{"formula": "oxygen vacancy near the a-ZrO₂/a-Al₂O₃ interface", "case": "5.2 Å into the amorphous Al2O3 from interface 1, total charge +2, reaction: H in the O vacancy + H on a nearby anion → the vacancy + H2", "xc": "r²SCAN + harmonic transition-state theory", "remark": "one path at one site in one model; the end was held apart, and is no minimum; the end differs between HSE06 and r2SCAN; only H's modes are counted, with one too many at the saddle; no tunnelling; not checked against measurements", "H/D KIE for the reverse step at 125 °C": 1.5, "H/D KIE for the reverse step at 400 °C": 1.4}
{"formula": "SiO₂ on Si₀.₅Ge₀.₅(001) pseudomorphic to Si", "case": "Si dangling bond (backed by two Si and one Ge, a centre of the Pb family) near the interface, 0.9 Å into the Si0.5Ge0.5 from interface 1, total charge 0, reaction: Si-H + H′2 → Si-H′ + HH′", "xc": "r²SCAN + harmonic transition-state theory", "remark": "one path at one site in one model; the products have a lower arrangement; only H's modes are counted; no tunnelling; the same calculation in HSE06 missed its lab check", "H/D KIE for the reverse step at 125 °C": 2.5, "H/D KIE for the reverse step at 400 °C": 2.2}
{"formula": "oxygen vacancy near the a-SiO₂/a-InGaZnO₄ interface", "case": "0.8 Å into the amorphous InGaZnO4 from interface 1, total charge +2, reaction: among the atoms of H in the O vacancy + H on a nearby anion, a step that breaks Zn-O, Zn-O, O-H and Si-H and forms Ga-O, Zn-O, Zn-O, O-H and Si-H", "xc": "r²SCAN + harmonic transition-state theory", "remark": "one path at one site in one model; a more direct path may be much lower; an end point may not be fully relaxed; only one step of a longer route, starting from an intermediate; only H's modes are counted; no tunnelling; not checked against measurements", "H/D KIE for the reverse step at 125 °C": 2.9, "H/D KIE for the reverse step at 400 °C": 1.7}
{"formula": "oxygen vacancy (V_O) in the vicinity of the GeO₂/Ge(001) interface", "case": "0.6 Å into the amorphous GeO2 from interface 1, total charge 0, reaction: among the atoms of Ge-Ge + NH3, a step that breaks N-H and forms Ge-H", "xc": "r²SCAN + harmonic transition-state theory", "remark": "one path at one site in one model; a more direct path may be much lower; an end point may not be fully relaxed; only H's modes are counted; no tunnelling; not checked against measurements", "H/D KIE for the reverse step at 125 °C": 2.3, "H/D KIE for the reverse step at 400 °C": 1.8}
{"formula": "O vacancy near the interface of orthorhombic Hf₀.₅Zr₀.₅O₂(100) on amorphous SiO₂", "case": "1.8 Å into the orthorhombic Hf0.5Zr0.5O2 from interface 1, total charge +2, reaction: H in the O vacancy + H on a nearby anion → the vacancy + H2", "xc": "r²SCAN + harmonic transition-state theory", "remark": "one path at one site in one model; may include a change elsewhere in the stack; only H's modes are counted; no tunnelling; not checked against measurements", "H/D KIE for the reverse step at 125 °C": 1.9, "H/D KIE for the reverse step at 400 °C": 2.0}
{"formula": "O vacancy near the interface of a-SiO₂ on ML MoS₂", "case": "8.0 Å into the amorphous SiO2 from interface 1, total charge 0, reaction: Si-Si + a free H atom → Si• + H-Si, or a bridge of H", "xc": "r²SCAN+rVV10 + harmonic transition-state theory", "remark": "one path at one site in one model; may include a change elsewhere in the stack; only H's modes are counted; no tunnelling; not checked against measurements", "H/D KIE for the reverse step at 125 °C": 4.0, "H/D KIE for the reverse step at 400 °C": 2.2}